Computed values

dangling bond on an O atom bonded to two Al, near the interface between amorphous Al<sub>2</sub>O<sub>3</sub> and 1L MoS<sub>2</sub>, 1.2 angstroms inside the Al<sub>2</sub>O<sub>3</sub> (amorphous) from interface 1 by HSE06+D3(BJ) (remark: one site in one model; a metastable level; the defect moves or rebonds away from this site; includes a wider rearrangement of the stack; not converged with the cell's size; its depth differs with its charge; this method missed its lab check) => transition level above valence band of monolayer MoS2 (+1/0) 1.23 eV, transition level below conduction band of monolayer MoS2 (+1/0) 0.89 eV, transition level above valence band of amorphous Al2O3 (+1/0) 1.82 eV, transition level below conduction band of amorphous Al2O3 (+1/0) 3.62 eV
Mo vacancy near the interface of h-BN on monolayer MoS2, 3.1 Å inside the 1L-MoS<sub>2</sub> from interface 2, site with 6 bonds to S by HSE06+D3(BJ) (remark: one site in one model; one charge is only metastable; the carrier is trapped on other atoms nearby; not converged with the cell's size; this method missed its lab check) => transition level above valence band of monolayer MoS2 (-2/-3) 2.51 eV, transition level below conduction band of monolayer MoS2 (-2/-3) -0.39 eV, transition level above valence band of h-BN (-2/-3) 2.92 eV, transition level below conduction band of h-BN (-2/-3) 2.61 eV
O vacancy near the interface of amorphous HfO<sub>2</sub> on monolayer MoS<sub>2</sub>, d = 4.2 Å from interface 1 into a-HfO<sub>2</sub>, local coordination 3 × Hf by TASK (remark: one site in one model; one charge is only metastable; a lower structure may be missing; the same calculation in HSE06 missed its lab check) => transition level above valence band of monolayer MoS2 (+2/+1) 2.75 eV, transition level above valence band of monolayer MoS2 (+2/0) 2.74 eV
S vacancy near the interface of amorphous SiO<sub>2</sub> on monolayer MoS<sub>2</sub>, at a depth of 1.5 Å in single-layer MoS<sub>2</sub> from interface 1 by HISS (remark: one site in one model; one charge is only metastable; the same calculation in HSE06 missed its lab check) => transition level above valence band of monolayer MoS2 (+1/0) -0.05 eV